Calculated properties

When Ti3TaNb2W3Al3 (space group Imm2) (+2% biaxial strain in the (001) plane) is calculated with PET-OMat-S+D3(BJ) (machine-learned potential), the energy relative to the unstrained cell is 6.152 meV/atom and the mean in-plane stress, positive in tension is 3.231 GPa.
When orthorhombic HZnOF (space group Pnma) (under +1.5% shear between [100] and [010]) is calculated with PET-OMat-S (machine-learned potential), the energy relative to the unstrained cell is 0.205 meV/atom and the shear stress is 0.421 GPa.
When tetragonal ScAlN2 (space group P4/mmm) ((001)-plane biaxial strain: +1.6%) is calculated with N12, the energy relative to the unstrained cell is 6.615 meV/atom and the mean in-plane stress, positive in tension is 6.777 GPa.
When tetragonal Ba5In (space group P4/mmm) ((100)-plane biaxial strain: -2.4%) is calculated with MACE-MPA-0 (machine-learned potential), the energy relative to the unstrained cell is 4.572 meV/atom and the mean in-plane stress, positive in tension is -0.556 GPa.
When monoclinic Cs2HfCl4Br2 (space group C2/m) ((100) biaxial strain, ε∥ = +3%, ε⊥ = 0) is calculated with GGA-PBEsol, the energy relative to the unstrained cell is 3.912 meV/atom and the mean in-plane stress, positive in tension is 0.568 GPa.
We ran GGA-PBEsol on orthorhombic strontium stannate (space group Imma) (under +2.25% shear between [001] and [100]) and found that its energy relative to the unstrained cell is 1.098 meV/atom and its shear stress is 1.208 GPa.
When L1₂-ordered Pd3Ag ((001)-plane biaxial strain: -0.75%) is calculated with EAM (force field), the energy relative to the unstrained cell is 0.691 meV/atom and the mean in-plane stress, positive in tension is -0.995 GPa.
When rhombohedral Al5P3As2 (space group R3m) ((0001)-plane biaxial strain: +1.2%) is calculated with GFN1-xTB (tight binding), the energy relative to the unstrained cell is 2.749 meV/atom and the mean in-plane stress, positive in tension is 1.666 GPa.
When hexagonal zinc telluride (space group P6_3mc) ((11-20)-plane biaxial strain: +1%) is calculated with GGA-PBEsol, the energy relative to the unstrained cell is 1.644 meV/atom and the mean in-plane stress, positive in tension is 0.937 GPa.
When Ga2AlAs3 (space group P3m1) (+3.6% biaxial strain in the (0001) plane) is calculated with GGA-PBEsol, the energy relative to the unstrained cell is 27.76 meV/atom and the mean in-plane stress, positive in tension is 5.093 GPa.
When beta-hafnium molybdate (under uniaxial strain of +3% in the [100] direction) is calculated with PET-OMat-S (machine-learned potential), the energy relative to the unstrained cell is 2.758 meV/atom and the uniaxial stress, positive in tension is 2.344 GPa.
When GeSc2Te4 (space group R-3m) (+1% biaxial strain in the (0001) plane) is calculated with r²SCAN+rVV10, the energy relative to the unstrained cell is 1.607 meV/atom and the mean in-plane stress, positive in tension is 0.870 GPa.
We ran PET-OMat-S+D3(BJ) (machine-learned potential) on tetragonal CsK3H4 (space group I4/mmm) ((001)-plane biaxial strain: +2.4%) and found that its energy relative to the unstrained cell is 2.779 meV/atom and its mean in-plane stress, positive in tension is 0.712 GPa.
When orthorhombic ScInN2 (space group Pmmn) (under uniaxial strain of -1% in the [001] direction) is calculated with OFR2, the energy relative to the unstrained cell is 1.190 meV/atom and the uniaxial stress, positive in tension is -3.073 GPa.
We ran GGA-PBEsol on Mg2ZnO3 (space group Cc) (+1.2% biaxial strain in the (001) plane) and found that its energy relative to the unstrained cell is 2.597 meV/atom and its mean in-plane stress, positive in tension is 2.889 GPa.
We ran r²SCAN on tetragonal silver zinc tin sulfide (space group I-42m) ((110) biaxial strain, ε∥ = +1%, ε⊥ = 0) and found that its energy relative to the unstrained cell is 2.028 meV/atom and its mean in-plane stress, positive in tension is 1.387 GPa.
When monoclinic Na2Ga2OSe3 (space group C2) (uniaxial [010] strain of +1%, laterally clamped) is calculated with PET-OMat-S (machine-learned potential), the energy relative to the unstrained cell is 0.416 meV/atom and the uniaxial stress, positive in tension is 0.571 GPa.
We ran LDA on rhombohedral antimony(III) telluride (space group R-3m) (under uniaxial strain of -1.6% in the [1-100] direction) and found that its energy relative to the unstrained cell is 1.414 meV/atom and its uniaxial stress, positive in tension is -0.907 GPa.
We ran r²SCAN on Cu2Ga2STe3 (space group C2) (+1.8% shear strain between [100] and [010]) and found that its energy relative to the unstrained cell is 1.063 meV/atom and its shear stress is 0.761 GPa.
When cubic carbon (space group Fd-3m) (under uniaxial strain of +2.4% in the [111] direction) is calculated with MACE-MPA-0 (machine-learned potential), the energy relative to the unstrained cell is 10.13 meV/atom and the uniaxial stress, positive in tension is 23.29 GPa.
We ran rev-vdW-DF2 on CaHgI2 (space group R-3m) (+3% biaxial strain in the (11-20) plane) and found that its energy relative to the unstrained cell is 4.386 meV/atom and its mean in-plane stress, positive in tension is 0.524 GPa.
When trigonal K3NaMoWO8 (space group P3m1) (under uniaxial strain of +0.5% in the [11-20] direction) is calculated with r²SCAN+D3(BJ)-ATM, the energy relative to the unstrained cell is 0.061 meV/atom and the uniaxial stress, positive in tension is 0.247 GPa.
When kotulskite (palladium monotelluride) (under uniaxial strain of -0.75% in the [0001] direction) is calculated with PET-OMat-S (machine-learned potential), the energy relative to the unstrained cell is 0.325 meV/atom and the uniaxial stress, positive in tension is -0.666 GPa.
We ran PET-OMat-S (machine-learned potential) on wurtzite-derived Mg2SbN3 (space group Cmc2_1) (under uniaxial strain of -1.6% in the [001] direction) and found that its energy relative to the unstrained cell is 1.603 meV/atom and its uniaxial stress, positive in tension is -2.261 GPa.